r2SCAN + spin-orbit coupling + Boltzmann transport with a constant relaxation time predicts that C14 Laves phase BaMg2 (relaxed using the r2SCAN functional) (remark: the same calculation in r2SCAN missed its lab check on Hall coefficients for a constant mean free path; so anisotropic that a polycrystal's value can lie far from the mean) has a low-field ordinary Hall constant at 295 K for a field applied along the a direction (positive if hole-like) of 5.63 ×10⁻¹⁰ m³/C, an ordinary Hall resistivity per unit field ρH/B at 295 K for weak B along c (negative for electron-like conduction) of 4.63 ×10⁻¹⁰ m³/C and a direction-averaged ordinary low-field Hall coefficient RH at 295 K (negative for electrons) of 5.30 ×10⁻¹⁰ m³/C.
r2SCAN + spin-orbit coupling + Boltzmann transport with a constant relaxation time gives TiAl3-type TaGa3 (relaxed using the r2SCAN functional) (remark: the same calculation in r2SCAN missed its lab check on Hall coefficients for a constant mean free path; the mean Hall coefficient's sign depends on the scattering that is assumed) a low-field ordinary Hall constant at 295 K for a field applied along the a direction (positive if hole-like) of -35.7 ×10⁻¹⁰ m³/C, an ordinary Hall resistivity per unit field ρH/B at 295 K for weak B along c (negative for electron-like conduction) of 54.2 ×10⁻¹⁰ m³/C and a direction-averaged ordinary low-field Hall coefficient RH at 295 K (negative for electrons) of -5.71 ×10⁻¹⁰ m³/C.
LAK + Boltzmann transport with a constant mean free path gives Chevrel-phase Mo3S4 (relaxed using the r2SCAN functional) (remark: the same calculation in r2SCAN missed its lab check; the mean Hall coefficient's sign depends on the scattering that is assumed) a low-field ordinary Hall constant at 295 K for a field applied along the a direction (positive if hole-like) of -4.02 ×10⁻¹⁰ m³/C, an ordinary Hall resistivity per unit field ρH/B at 295 K for weak B along c (negative for electron-like conduction) of 2.68 ×10⁻¹⁰ m³/C and a direction-averaged ordinary low-field Hall coefficient RH at 295 K (negative for electrons) of -1.79 ×10⁻¹⁰ m³/C.
HSE06 + Boltzmann transport with a constant relaxation time predicts that YRhIn (P-62m, #189) (relaxed using the r2SCAN functional) (remark: the same calculation in r2SCAN missed its lab check on Hall coefficients for a constant mean free path; so anisotropic that a polycrystal's value can lie far from the mean) has a low-field ordinary Hall constant at 295 K for a field applied along the a direction (positive if hole-like) of -0.911 ×10⁻¹⁰ m³/C, an ordinary Hall resistivity per unit field ρH/B at 295 K for weak B along c (negative for electron-like conduction) of -7.84 ×10⁻¹⁰ m³/C and a direction-averaged ordinary low-field Hall coefficient RH at 295 K (negative for electrons) of -3.22 ×10⁻¹⁰ m³/C.
r2SCAN + spin-orbit coupling + Boltzmann transport with a constant mean free path predicts that CaAu5 (F-43m, #216) (relaxed using the r2SCAN functional) (remark: the same calculation in r2SCAN missed its lab check) has an initial slope dρ_H/dB of the ordinary Hall resistivity at 295 K (negative if electron-like) of -1.89 ×10⁻¹⁰ m³/C.
r2SCAN + spin-orbit coupling + Boltzmann transport with a constant relaxation time predicts that NiAs-type RhBi (P63/mmc) (r2SCAN structure) (remark: the same calculation in r2SCAN missed its lab check on Hall coefficients for a constant mean free path; the lattice has imaginary phonons at 295 K in one or more functionals; the mean Hall coefficient's sign depends on the scattering that is assumed) has a low-field ordinary Hall constant at 295 K for a field applied along the a direction (positive if hole-like) of 0.706 ×10⁻¹⁰ m³/C, an ordinary Hall resistivity per unit field ρH/B at 295 K for weak B along c (negative for electron-like conduction) of -0.050 ×10⁻¹⁰ m³/C and a direction-averaged ordinary low-field Hall coefficient RH at 295 K (negative for electrons) of 0.454 ×10⁻¹⁰ m³/C.
r2SCAN + Boltzmann transport with a constant mean free path gives Nb3Te4 (P63/m) (r2SCAN structure) (remark: this method missed its lab check; without dispersion, so weakly bound layers or chains may lie too far apart; a component's sign depends on the scattering that is assumed; so anisotropic that a polycrystal's value can lie far from the mean; numerically unsure, as it hardly conducts in one direction) a low-field ordinary Hall constant at 295 K for a field applied along the a direction (positive if hole-like) of 5.09 ×10⁻¹⁰ m³/C, an ordinary Hall resistivity per unit field ρH/B at 295 K for weak B along c (negative for electron-like conduction) of 138 ×10⁻¹⁰ m³/C and a direction-averaged ordinary low-field Hall coefficient RH at 295 K (negative for electrons) of 49.5 ×10⁻¹⁰ m³/C.
LAK + Boltzmann transport with a constant relaxation time predicts that LaPd5 (P6/mmm, #191) (relaxed using the r2SCAN functional) (remark: the same calculation in r2SCAN missed its lab check on Hall coefficients for a constant mean free path) has a low-field ordinary Hall constant at 295 K for a field applied along the a direction (positive if hole-like) of -0.117 ×10⁻¹⁰ m³/C, an ordinary Hall resistivity per unit field ρH/B at 295 K for weak B along c (negative for electron-like conduction) of 1.39 ×10⁻¹⁰ m³/C and a direction-averaged ordinary low-field Hall coefficient RH at 295 K (negative for electrons) of 0.383 ×10⁻¹⁰ m³/C.
r2SCAN + Boltzmann transport with a constant relaxation time gives HfCuSiAs (P4/nmm) (r2SCAN structure) (remark: this method missed its lab check on Hall coefficients for a constant mean free path; a component's sign depends on the scattering that is assumed; so anisotropic that a polycrystal's value can lie far from the mean) a low-field ordinary Hall constant at 295 K for a field applied along the a direction (positive if hole-like) of -3.90 ×10⁻¹⁰ m³/C, an ordinary Hall resistivity per unit field ρH/B at 295 K for weak B along c (negative for electron-like conduction) of 4.17 ×10⁻¹⁰ m³/C and a direction-averaged ordinary low-field Hall coefficient RH at 295 K (negative for electrons) of -1.21 ×10⁻¹⁰ m³/C.
PBEsol + Boltzmann transport with a constant relaxation time gives SnNbS2 (P63/mmc) (r2SCAN structure) (remark: the same calculation in r2SCAN missed its lab check on Hall coefficients for a constant mean free path; the mean Hall coefficient's sign depends on the scattering that is assumed; so anisotropic that a polycrystal's value can lie far from the mean) a low-field ordinary Hall constant at 295 K for a field applied along the a direction (positive if hole-like) of 1.82 ×10⁻¹⁰ m³/C, an ordinary Hall resistivity per unit field ρH/B at 295 K for weak B along c (negative for electron-like conduction) of 0.470 ×10⁻¹⁰ m³/C and a direction-averaged ordinary low-field Hall coefficient RH at 295 K (negative for electrons) of 1.37 ×10⁻¹⁰ m³/C.
r2SCAN + Boltzmann transport with a constant mean free path gives KHg2 (Imma, #74) (crystal structure from r²SCAN, cell edges a, b, c in order of increasing length) (remark: this method missed its lab check) a low-field ordinary Hall constant at 295 K for a field applied along the a direction (positive if hole-like) of -2.44 ×10⁻¹⁰ m³/C, an ordinary low-field Hall coefficient RH for B ∥ b at 295 K (negative for electrons) of -3.60 ×10⁻¹⁰ m³/C, an ordinary Hall resistivity per unit field ρH/B at 295 K for weak B along c (negative for electron-like conduction) of -2.09 ×10⁻¹⁰ m³/C and a direction-averaged ordinary low-field Hall coefficient RH at 295 K (negative for electrons) of -2.71 ×10⁻¹⁰ m³/C.
HSE06 + Boltzmann transport with a constant relaxation time gives YPdSn (Pnma, #62) (relaxed using the r2SCAN functional, b the shortest axis and c the longest) (remark: the same calculation in r2SCAN missed its lab check on Hall coefficients for a constant mean free path; a component's sign depends on the scattering that is assumed) a low-field ordinary Hall constant at 295 K for a field applied along the a direction (positive if hole-like) of 8.71 ×10⁻¹⁰ m³/C, an ordinary low-field Hall coefficient RH for B ∥ b at 295 K (negative for electrons) of 0.547 ×10⁻¹⁰ m³/C, an ordinary Hall resistivity per unit field ρH/B at 295 K for weak B along c (negative for electron-like conduction) of 3.62 ×10⁻¹⁰ m³/C and a direction-averaged ordinary low-field Hall coefficient RH at 295 K (negative for electrons) of 4.29 ×10⁻¹⁰ m³/C.
LAK + Boltzmann transport with a constant mean free path gives cementite-type Pd3Si (r2SCAN-optimized geometry with lattice parameters c < a < b) (remark: the same calculation in r2SCAN missed its lab check) a low-field ordinary Hall constant at 295 K for a field applied along the a direction (positive if hole-like) of 7.35 ×10⁻¹⁰ m³/C, an ordinary low-field Hall coefficient RH for B ∥ b at 295 K (negative for electrons) of -11.9 ×10⁻¹⁰ m³/C, an ordinary Hall resistivity per unit field ρH/B at 295 K for weak B along c (negative for electron-like conduction) of 6.32 ×10⁻¹⁰ m³/C and a direction-averaged ordinary low-field Hall coefficient RH at 295 K (negative for electrons) of 0.583 ×10⁻¹⁰ m³/C.
LAK + Boltzmann transport with a constant relaxation time predicts that CaPtSi (P213, #198) (relaxed using the r2SCAN functional) (remark: the same calculation in r2SCAN missed its lab check on Hall coefficients for a constant mean free path) has an initial slope dρ_H/dB of the ordinary Hall resistivity at 295 K (negative if electron-like) of 11.8 ×10⁻¹⁰ m³/C.
r2SCAN + Boltzmann transport with a constant relaxation time predicts that ScPdZn (Cmcm, #63) (r²SCAN meta-GGA geometry, axes labelled b, c, a from longest to shortest) (remark: this method missed its lab check on Hall coefficients for a constant mean free path; the mean Hall coefficient's sign depends on the scattering that is assumed) has a low-field ordinary Hall constant at 295 K for a field applied along the a direction (positive if hole-like) of 0.008 ×10⁻¹⁰ m³/C, an ordinary low-field Hall coefficient RH for B ∥ b at 295 K (negative for electrons) of -0.257 ×10⁻¹⁰ m³/C, an ordinary Hall resistivity per unit field ρH/B at 295 K for weak B along c (negative for electron-like conduction) of -0.626 ×10⁻¹⁰ m³/C and a direction-averaged ordinary low-field Hall coefficient RH at 295 K (negative for electrons) of -0.292 ×10⁻¹⁰ m³/C.
r2SCAN + Boltzmann transport with a constant mean free path predicts that Pd5Bi2 (C2/m, #12) (relaxed using the r2SCAN functional, b the shortest axis and a the longest) (remark: this method missed its lab check; the bands' parts of the mean Hall coefficient nearly cancel, so unequal scattering could change even its sign) has a direction-averaged ordinary low-field Hall coefficient RH at 295 K (negative for electrons) of 0.297 ×10⁻¹⁰ m³/C.